First-principles data

Crystal	Symmetry	Method	N(E) within ~0.2 eV of E<sub>F</sub> [states/eV per atom]
orthorhombic YIrAl<sub>2</sub>	Cmcm, orthorhombic	HSE06	0.487